r2SCAN gives Ho2O2CN2 (P-3m1) an electron Fröhlich coupling constant of 2.16, a polaronic binding energy of a conduction electron of 141 meV, an electron effective mass including polaronic renormalisation of 1.1 m_0, a hole polaron coupling constant (Froehlich alpha) of 5.40, a binding energy of the hole polaron of 370 meV and a mean polar LO phonon energy of 63 meV.